β-Si₃N₄(0001) terminated with 6.0 NH₂ and 6.0 NH groups per nm², reaction N-H* + SiH3(NsBu2) → N-SiH3* + HNsBu2 (first ligand exchange; NsBu2 = di-sec-butylamido), 1.50 nm² cell
functional: r2SCAN+rVV10
d(Si–N) of the new bond in the product: 1.71 Å